Crystal & Space group & Theory & Formation energy [eV/atom] \\
\hline
tetragonal intermetallic Mg4RuAg3 & P4/mmm & DFT-PBEsol & -0.12 \\